Calculations on BaZnB2O5 [C2] with r²SCAN yield an aa component of the lattice thermal conductivity tensor at 300 K (BTE with r2SCAN force constants) of 4.33 W m-1 K-1, a κph(300 K) parallel to b from the Peierls–Boltzmann equation at the r²SCAN level of 2.68 W m-1 K-1, a r2SCAN BTE lattice thermal conductivity along c at 300 K of 2.26 W m-1 K-1, a Λ50 at 300 K (phonon BTE, r2SCAN) of 24.9 nm, an isotropic average of the lattice thermal conductivity tensor at 300 K without isotopic disorder (phonon Boltzmann equation, r2SCAN meta-GGA) of 3.05 W m-1 K-1 and a four-phonon (4ph) share of scattering among the phonons responsible for heat transport at 300 K from the Peierls–Boltzmann equation in r2SCAN of 19.3 %.

With r²SCAN, we obtain for tetragonal MgGaAlTe4 [I-4] an aa component of the lattice thermal conductivity tensor at 300 K (BTE with r2SCAN force constants) of 4.58 W m-1 K-1, a κph(300 K) parallel to b from the Peierls–Boltzmann equation at the r²SCAN level of 4.58 W m-1 K-1, a r2SCAN BTE lattice thermal conductivity along c at 300 K of 6.21 W m-1 K-1, a Λ50 at 300 K (phonon BTE, r2SCAN) of 93.2 nm, an isotropic average of the lattice thermal conductivity tensor at 300 K without isotopic disorder (phonon Boltzmann equation, r2SCAN meta-GGA) of 5.25 W m-1 K-1 and a four-phonon (4ph) share of scattering among the phonons responsible for heat transport at 300 K from the Peierls–Boltzmann equation in r2SCAN of 8.6 %.

With r2SCAN+rVV10, we obtain for Ga4P3N [Amm2] (remark: without scattering by electrons) an aa component of the lattice thermal conductivity tensor at 300 K (BTE with r2SCAN force constants) of 17.61 W m-1 K-1, a κph(300 K) parallel to b from the Peierls–Boltzmann equation at the r²SCAN level of 25.78 W m-1 K-1, a r2SCAN BTE lattice thermal conductivity along c at 300 K of 20.51 W m-1 K-1, an isotropic average of the lattice thermal conductivity tensor at 300 K without isotopic disorder (phonon Boltzmann equation, r2SCAN meta-GGA) of 21.81 W m-1 K-1 and a highest principal lattice thermal conductivity (LTC) at 300 K from an r2SCAN phonon BTE calculation of 25.78 W m-1 K-1.

With r2SCAN+rVV10, we obtain for Bi2AsS2 [C2/m] an aa component of the lattice thermal conductivity tensor at 300 K (BTE with r2SCAN force constants) of 1.18 W m-1 K-1, a κph(300 K) parallel to b from the Peierls–Boltzmann equation at the r²SCAN level of 3.49 W m-1 K-1, a r2SCAN BTE lattice thermal conductivity along c at 300 K of 1.31 W m-1 K-1, a Λ50 at 300 K (phonon BTE, r2SCAN) of 24.2 nm, an isotropic average of the lattice thermal conductivity tensor at 300 K without isotopic disorder (phonon Boltzmann equation, r2SCAN meta-GGA) of 2.01 W m-1 K-1 and a four-phonon (4ph) share of scattering among the phonons responsible for heat transport at 300 K from the Peierls–Boltzmann equation in r2SCAN of 12.1 %.

With r2SCAN+rVV10, we obtain for orthorhombic CdBeSe2 [Pna21] an aa component of the lattice thermal conductivity tensor at 300 K (BTE with r2SCAN force constants) of 5.97 W m-1 K-1, a κph(300 K) parallel to b from the Peierls–Boltzmann equation at the r²SCAN level of 7.11 W m-1 K-1, a r2SCAN BTE lattice thermal conductivity along c at 300 K of 6.57 W m-1 K-1, a Λ50 at 300 K (phonon BTE, r2SCAN) of 242.1 nm, an isotropic average of the lattice thermal conductivity tensor at 300 K without isotopic disorder (phonon Boltzmann equation, r2SCAN meta-GGA) of 6.70 W m-1 K-1 and a four-phonon (4ph) share of scattering among the phonons responsible for heat transport at 300 K from the Peierls–Boltzmann equation in r2SCAN of 11.0 %.

With r2SCAN+D4, we obtain for Si2Te [Cmcm] (remark: without scattering by electrons) an aa component of the lattice thermal conductivity tensor at 300 K (BTE with r2SCAN force constants) of 26.61 W m-1 K-1, a κph(300 K) parallel to b from the Peierls–Boltzmann equation at the r²SCAN level of 1.15 W m-1 K-1, a r2SCAN BTE lattice thermal conductivity along c at 300 K of 19.06 W m-1 K-1, an isotropic average of the lattice thermal conductivity tensor at 300 K without isotopic disorder (phonon Boltzmann equation, r2SCAN meta-GGA) of 16.96 W m-1 K-1 and a highest directional κL at 300 K (r2SCAN+vdW) of 26.6 W m-1 K-1.

With r²SCAN, we obtain for tetragonal KGe [I41/acd] an aa component of the lattice thermal conductivity tensor at 300 K (BTE with r2SCAN force constants) of 0.46 W m-1 K-1, a κph(300 K) parallel to b from the Peierls–Boltzmann equation at the r²SCAN level of 0.46 W m-1 K-1, a r2SCAN BTE lattice thermal conductivity along c at 300 K of 0.42 W m-1 K-1, a Λ50 at 300 K (phonon BTE, r2SCAN) of 14.6 nm, an isotropic average of the lattice thermal conductivity tensor at 300 K without isotopic disorder (phonon Boltzmann equation, r2SCAN meta-GGA) of 0.44 W m-1 K-1 and a four-phonon (4ph) share of scattering among the phonons responsible for heat transport at 300 K from the Peierls–Boltzmann equation in r2SCAN of 8.5 %.

With r²SCAN, we obtain for Ga8SbAs7 [F-43m] an aa component of the lattice thermal conductivity tensor at 300 K (BTE with r2SCAN force constants) of 27.86 W m-1 K-1, a κph(300 K) parallel to b from the Peierls–Boltzmann equation at the r²SCAN level of 27.86 W m-1 K-1, a r2SCAN BTE lattice thermal conductivity along c at 300 K of 27.86 W m-1 K-1, a Λ50 at 300 K (phonon BTE, r2SCAN) of 245.5 nm, an isotropic average of the lattice thermal conductivity tensor at 300 K without isotopic disorder (phonon Boltzmann equation, r2SCAN meta-GGA) of 28.38 W m-1 K-1 and a four-phonon (4ph) share of scattering among the phonons responsible for heat transport at 300 K from the Peierls–Boltzmann equation in r2SCAN of 9.3 %.

Calculations on In2(CN2)3 [R-3c] with r²SCAN yield an aa component of the lattice thermal conductivity tensor at 300 K (BTE with r2SCAN force constants) of 3.48 W m-1 K-1, a κph(300 K) parallel to b from the Peierls–Boltzmann equation at the r²SCAN level of 3.48 W m-1 K-1, a r2SCAN BTE lattice thermal conductivity along c at 300 K of 6.62 W m-1 K-1, a Λ50 at 300 K (phonon BTE, r2SCAN) of 24.7 nm, an isotropic average of the lattice thermal conductivity tensor at 300 K without isotopic disorder (phonon Boltzmann equation, r2SCAN meta-GGA) of 4.53 W m-1 K-1 and a four-phonon (4ph) share of scattering among the phonons responsible for heat transport at 300 K from the Peierls–Boltzmann equation in r2SCAN of 31.3 %.

Calculations on cubic CdS [F-43m] with r²SCAN yield an aa component of the lattice thermal conductivity tensor at 300 K (BTE with r2SCAN force constants) of 15.21 W m-1 K-1, a κph(300 K) parallel to b from the Peierls–Boltzmann equation at the r²SCAN level of 15.21 W m-1 K-1, a r2SCAN BTE lattice thermal conductivity along c at 300 K of 15.21 W m-1 K-1, a Λ50 at 300 K (phonon BTE, r2SCAN) of 174.3 nm, an isotropic average of the lattice thermal conductivity tensor at 300 K without isotopic disorder (phonon Boltzmann equation, r2SCAN meta-GGA) of 16.04 W m-1 K-1 and a four-phonon (4ph) share of scattering among the phonons responsible for heat transport at 300 K from the Peierls–Boltzmann equation in r2SCAN of 32.3 %. As measured, CdS (greenockite, P63mc) has a thermal conductivity of 14 W/(m K) (in the basal plane). As measured, CdS (phase not stated) has a thermal conductivity of 0.2 W/(cm K) (along c, 300 K, lattice part).

Calculations on trigonal ordered MoSe0.5S1.5 [P3m1] with r2SCAN+rVV10 yield an aa component of the lattice thermal conductivity tensor at 300 K (BTE with r2SCAN force constants) of 82.01 W m-1 K-1, a κph(300 K) parallel to b from the Peierls–Boltzmann equation at the r²SCAN level of 82.01 W m-1 K-1, a r2SCAN BTE lattice thermal conductivity along c at 300 K of 1.80 W m-1 K-1, a Λ50 at 300 K (phonon BTE, r2SCAN) of 149.5 nm, an isotropic average of the lattice thermal conductivity tensor at 300 K without isotopic disorder (phonon Boltzmann equation, r2SCAN meta-GGA) of 64.17 W m-1 K-1 and a four-phonon (4ph) share of scattering among the phonons responsible for heat transport at 300 K from the Peierls–Boltzmann equation in r2SCAN of 1.8 %.

Calculations on spinel CuIn5S8 with r²SCAN yield an aa component of the lattice thermal conductivity tensor at 300 K (BTE with r2SCAN force constants) of 3.49 W m-1 K-1, a κph(300 K) parallel to b from the Peierls–Boltzmann equation at the r²SCAN level of 3.49 W m-1 K-1, a r2SCAN BTE lattice thermal conductivity along c at 300 K of 3.49 W m-1 K-1, a Λ50 at 300 K (phonon BTE, r2SCAN) of 67.6 nm, an isotropic average of the lattice thermal conductivity tensor at 300 K without isotopic disorder (phonon Boltzmann equation, r2SCAN meta-GGA) of 3.49 W m-1 K-1 and a four-phonon (4ph) share of scattering among the phonons responsible for heat transport at 300 K from the Peierls–Boltzmann equation in r2SCAN of 10.1 %.

Calculations on Y2CrSbO7 [Imma] with r²SCAN (remark: without scattering by spins) yield an aa component of the lattice thermal conductivity tensor at 300 K (BTE with r2SCAN force constants) of 3.46 W m-1 K-1, a κph(300 K) parallel to b from the Peierls–Boltzmann equation at the r²SCAN level of 4.18 W m-1 K-1, a r2SCAN BTE lattice thermal conductivity along c at 300 K of 4.19 W m-1 K-1, an isotropic average of the lattice thermal conductivity tensor at 300 K without isotopic disorder (phonon Boltzmann equation, r2SCAN meta-GGA) of 3.94 W m-1 K-1 and a highest principal lattice thermal conductivity (LTC) at 300 K from an r2SCAN phonon BTE calculation of 4.19 W m-1 K-1.

Calculations on tetragonal ordered ZnSe0.5S0.5 [P-4m2] with r²SCAN yield an aa component of the lattice thermal conductivity tensor at 300 K (BTE with r2SCAN force constants) of 19.94 W m-1 K-1, a κph(300 K) parallel to b from the Peierls–Boltzmann equation at the r²SCAN level of 19.94 W m-1 K-1, a r2SCAN BTE lattice thermal conductivity along c at 300 K of 17.62 W m-1 K-1, a Λ50 at 300 K (phonon BTE, r2SCAN) of 291.7 nm, an isotropic average of the lattice thermal conductivity tensor at 300 K without isotopic disorder (phonon Boltzmann equation, r2SCAN meta-GGA) of 20.15 W m-1 K-1 and a four-phonon (4ph) share of scattering among the phonons responsible for heat transport at 300 K from the Peierls–Boltzmann equation in r2SCAN of 13.6 %.

With r²SCAN, we obtain for tetragonal BeCdGe2As4 [I-4] an aa component of the lattice thermal conductivity tensor at 300 K (BTE with r2SCAN force constants) of 15.18 W m-1 K-1, a κph(300 K) parallel to b from the Peierls–Boltzmann equation at the r²SCAN level of 15.18 W m-1 K-1, a r2SCAN BTE lattice thermal conductivity along c at 300 K of 12.10 W m-1 K-1, a Λ50 at 300 K (phonon BTE, r2SCAN) of 281.9 nm, an isotropic average of the lattice thermal conductivity tensor at 300 K without isotopic disorder (phonon Boltzmann equation, r2SCAN meta-GGA) of 14.70 W m-1 K-1 and a four-phonon (4ph) share of scattering among the phonons responsible for heat transport at 300 K from the Peierls–Boltzmann equation in r2SCAN of 10.2 %.

Calculations on scheelite LuVO4 with r²SCAN yield an aa component of the lattice thermal conductivity tensor at 300 K (BTE with r2SCAN force constants) of 6.73 W m-1 K-1, a κph(300 K) parallel to b from the Peierls–Boltzmann equation at the r²SCAN level of 6.73 W m-1 K-1, a r2SCAN BTE lattice thermal conductivity along c at 300 K of 5.42 W m-1 K-1, a Λ50 at 300 K (phonon BTE, r2SCAN) of 34.2 nm, an isotropic average of the lattice thermal conductivity tensor at 300 K without isotopic disorder (phonon Boltzmann equation, r2SCAN meta-GGA) of 6.30 W m-1 K-1 and a four-phonon (4ph) share of scattering among the phonons responsible for heat transport at 300 K from the Peierls–Boltzmann equation in r2SCAN of 3.0 %. In the lab, LuVO4 (I41/amd) shows a thermal conductivity of 7.5 W/(m K) (single crystal, along a, undoped, approximate literature average). In the lab, LuVO4 (zircon type, I41/amd) shows a thermal conductivity of 9.77 W/(m K) (along c).